Crystal	Space group	Method	Hole mass (harmonic mean over directions) [m_e]
RbKSn2O3	R-3m	SCAN	0.220